Formula	Symmetry	Functional	Result
trigonal NbLiRbF6	#163	r²SCAN	cell volume per atom 16.9 A^3/atom
GdCo2B2C	I4/mmm	r²SCAN	ΔH_f -0.38 eV/atom